Simulation summary

## tetragonal Pb₃STe₂ (space group I4/mmm), -1.2% uniaxial strain along [001]
DFT (PBE) results
strain energy per atom: 1.669 meV/atom
applied uniaxial stress (σ > 0 for tension): -1.377 GPa

## orthorhombic CN₃Nb₂V₂ (space group Imm2)
LDA+SOC results
computed electronic band gap: 0.0 eV

## Mg4TeSSe2 (space group Pm)
MACE-MPA-0 (machine-learned potential) results
remark: without LO-TO splitting
highest Γ-point phonon frequency: 295 1/cm

## trigonal IMgSbZn (space group P3m1), on the lattice of MgZnAsI
DFT (PBEsol) results
mean nearest-neighbour distance: 2.574 angstrom
average Sb-site bond length (4 nearest neighbors): 2.548 angstrom

## tetragonal RuSn₂ (space group I4/mcm)
WC results
electronic density of states near the Fermi level (within about 0.2 eV): 0.665 states/eV per atom

## monoclinic ordered Sn₀.₂₅Si₀.₇₅O₂ (space group C2/m), -1% uniaxial strain along [010]
DFT (PBEsol) results
average volume per atom: 9 Å^3/atom

## orthorhombic N₅V₈ (space group Cmmm)
PET-OMat-S (machine-learned potential) results
lowest q = 0 optical phonon frequency ν_opt (minus sign if imaginary): 137.4 1/cm

## NaSc2AgO4 (space group C2/m)
DFT (PBE) results
average Ag-site bond length (2 nearest neighbors): 2.315 angstrom

## orthorhombic BaCa₂Mn₂O₇ (space group Cmcm)
PBE+U results
lattice parameter a: 19.70 angstrom
unit-cell edge length b: 5.465 angstrom
c: 5.440 angstrom

## monoclinic AgAsBr₄ (space group P2/m), at 1 GPa
PBE0@PBE results
computed electronic band gap: 2.5 eV

## monoclinic ordered Sn₀.₁₂₅Si₀.₈₇₅C (space group Pm), +1.5% shear strain between [010] and [100]
DFT (PBEsol) results
average electron effective mass: 0.35 mₑ

## orthorhombic Ge₂NbTi (space group Pmmm)
r2SCAN+rVV10 results
remark: doubtful: it includes the strain energy of another functional's geometry
formation energy from the elements: -0.4 eV atom⁻¹